First-principles data

| Formula | Space group | Case | Theory | Formation energy from the elements [eV atom⁻¹] | experiment |
|---|---|---|---|---|---|
| K2PtP2 | Cmcm, #63 | - | r2SCAN | -0.4 | - |
| TiTaTeI7 | P2, #3 | - | r2SCAN+D4 | -0.6 | - |
| ReCoSi | Cmcm | - | r2SCAN | -0.3 | - |
| MnThSe3 | Cmcm, #63 | - | r2SCAN | -1.6 | - |
| K2Fe5S6 | F222 | - | r2SCAN | -0.8 | - |
| NaAuTe | P63/mmc, #194 | - | HSEsol | -0.6 | - |
| Fe8Si3O16 | P1, #1 | - | r2SCAN+U | -2.1 | - |
| ZrCo2Be2 | I4/mmm, #139 | - | r2SCAN | -0.2 | - |
| RbReN3Cl5 | P-1 | - | r2SCAN+rVV10 | -1.0 | - |
| Rb3Ac2Ta3O12 | R3, #146 | - | HSE06 | -2.8 | - |
| BaYCuMnO5 | P4/nmm, #129 | - | HSE06 | -2.3 | - |
| Th6IrIn2 | I4/m, #87 | - | PBE | -0.3 | - |
| Mg2Ti3N5 | I41/a | - | r2SCAN | -1.6 | - |
| NaMnCl3 | R3c | - | r2SCAN+U | -1.8 | NaMnCl3 (R-3): formation enthalpy -214.5 kcal/mol (298 K, solution calorimetry) |
| HgF | I4/mmm, #139 | - | r2SCAN+rVV10 | -1.4 | formation enthalpy -485 kJ/mol for Hg2F2 (298 K) |
| RuBe2 | P-62m, #189 | without spin polarization | r2SCAN | -0.4 | - |